Computed values

formula; symmetry; case; theory; remark; result; experiment
(11-20)-oriented AgBiS₂ surface; R-3m; 6.2 Å thin film; PBEsol; -; ionization energy 5.20 eV; -
(11-20)-oriented Li₂SbNbO₆ surface; R-3; 7.7 Å thin film; PBEsol; -; γ_surf 1.33 J/m2; -
fluorite-type LuH₂; Fm-3m; neutral missing Lu atom (VLu), 24-atom supercell; r²SCAN; -; "average nearest-neighbor outward relaxation at the defect site 0.180 Å; greatest distance moved by any host atom 0.180 Å"; -
B2 ZrRu; Pm-3m; neutral Ru-on-Zr antisite (RuZr), supercell size: 32 atoms, chemical potential limit: Zr-rich; PBE; -; defect formation energy 4.01 eV; -
ordered Ta₀.₈Nb₀.₂C; C2/m; Ti atom occupying a Ta lattice site (TiTa) (site 2 of 2), substituted fraction x = 1/12; PBEsol; -; substitution energy E_sub -0.86 eV; -
(11-20)-oriented WC-type WN surface; -; 4.3 Å thin film; PBEsol; -; near-Fermi-level density of states (DOS, window half-width ≈ 0.2 eV) 0.659 states/eV per atom; -
RhNiPb4; I422; -; PET-OMat-S (machine-learned potential); -; "C44 14.51 GPa; Poisson's ratio (Voigt–Reuss–Hill average) 0.362; longitudinal acoustic velocity (polycrystalline average) 2.829 km/s; speed of sound (shear waves, polycrystal) 1.315 km/s; elastic-constant Debye temperature TD 156.0 K"; -
SnGeSi; P3m1; -; PBEsol; -; average volume per atom 25.6 Å^3/atom; -
(0 0 1)-oriented PdSi surface; P2₁3; 4.8 Å thin film; r²SCAN; -; calculated energy band gap 0.00 eV; bulk PdSi (B31, Pnma): band gap 0 eV (a metal, no gap)
BiSbTe₃; R3m; nanosheet, 2 monolayers; HSE06+D3(BJ); doubtful; electron affinity (EA) 4.41 eV; -
Li5Al4; C2/m; Ge substituting for Al (next to 3 Al and 11 Li), 1 in 32; PBE; -; near-Fermi-level density of states (DOS, window half-width ≈ 0.4 eV) 0.161 states/eV per atom; -
CuPt-ordered Ga2AsSb; R3m; (11-20) surface, 4.2 Å film; PBE; -; electron affinity (EA) 3.83 eV; -
NaCl-type GdS; -; neutral native S interstitial (Sᵢ), supercell size: 32 atoms, chemical potential limit: Gd-rich; PBEsol; not the ground state; defect formation energy 6.15 eV; -
(1 0 0)-oriented Mg₂Ti₃O₈ surface; C2/m; 4.9 Å thin film; PBE+U; doubtful: it includes the strain energy of another functional's geometry; γ_surf 0.91 J/m2; -
Ti2ZrCN2; I4/mmm; Fe substituting for Ti, 1 in 10; SevenNet-0 (machine-learned potential); -; substitution energy E_sub 3.61 eV; -
1T-PtSe₂; -; nanosheet, 1 monolayer; SevenNet-l3i5 (machine-learned potential); doubtful: it includes the strain energy of another functional's geometry; heat of formation -0.39 eV atom⁻¹; -
RuNiSi2; Pmn21; -; MACE-MPA-0 (machine-learned potential); -; average volume per atom 13.1 Å^3/atom; -
PtSeTe; P3m1; -; rev-vdW-DF2; -; near-Fermi-level density of states (DOS, window half-width ≈ 0.4 eV) 0.305 states/eV per atom; -
rhombohedral BaTiO3; R3m; K substituting for Ba, under -1% of biaxial strain in the (0001) plane, 1 in 7; PBE; -; substitution energy E_sub 4.10 eV; -
ScInS3; Cm; (010) surface, 7.6 Å film; PBE; -; ionization energy 6.40 eV; -
Fe₄Sb₃AsS₄; P1; -; HSE06; -; calculated energy band gap 1.35 eV; -
CuS2; Pa-3; (001) surface, 8.6 Å film; PBE+D3; -; near-Fermi-level density of states (DOS, window half-width ≈ 0.2 eV) 0.561 states/eV per atom; -
Li₃AsO₄; Pmn2₁; -; PBE; -; average volume per atom 10.8 Å^3/atom; -
Sb₂Sn₂O₇; Fd-3m; -; BLYP; -; me* 0.42 mₑ; -
SiC; R3m; B atom occupying a Si lattice site (BSi), +2% biaxial strain in the (111) plane, 1/16 doping; GFN1-xTB (tight binding); doubtful; "calculated largest energy gap near the Fermi level 1.908 eV; calculated energy gap between occupied and unoccupied states 0.000 eV"; undoped SiC (α (mainly 6H), P63mc): band gap 2.86 eV (298 K)
GaZrP₂F; Amm2; -; PET-MAD-S 1.6+D3(BJ) (machine-learned potential); -; ω_max(Γ) of the simulation cell 438.3 cm⁻¹; -
MgCdZnO₃; P3m1; -; PBE; doubtful; mean clamped-ion dielectric constant 5.151; -
(1 1 0)-oriented ordered Ge₀.₅Si₀.₅O₂ surface; I4₁md; 4.3 Å thin film; PBEsol; -; "⟨dNN⟩ 1.744 Å; slab thickness d between the centres of the outermost atoms 4.021 Å; smallest interatomic separation 1.708 Å"; -
In₂GaAlSb₄; Cm; -; r2SCAN+D3(BJ); -; calculated energy band gap 0.38 eV; -
(11-20)-oriented Ca₃S₂Se surface; P-6m2; 4.0 Å thin film; r2SCAN+rVV10; doubtful: it includes the strain energy of another functional's geometry; γ_surf 0.80 J/m2; -
InS; P-6m2; nanosheet, 2 monolayers; PBE0@PBE; -; ionization energy 6.89 eV; -
MoN; P63/mmc; -; PBEsol; -; "a-axis length 2.832 Å; unit cell dimension c 11.30 Å; density ρ 9.306 g/cm³; ⟨dNN⟩ 2.146 Å; smallest interatomic separation 2.131 Å"; MoN (hexagonal): density 9.18 g/cm³ (theoretical (full) density)